DFT-r2SCAN gives CrSnO2 (P6_3/mmc, no. 194) (+0.75% biaxial strain parallel to (11-20)) an a-axis length of 3.071 Å, a unit-cell parameter c of 13.19 Å, a ρ of 6.292 g/cm3, an average nearest-neighbor distance ⟨d_NN⟩ of 2.093 Å, a shortest center-to-vertex distance in the Cr coordination polyhedron of 2.020 Å and a maximum distance from Cr to its first-shell neighbors of 2.030 Å.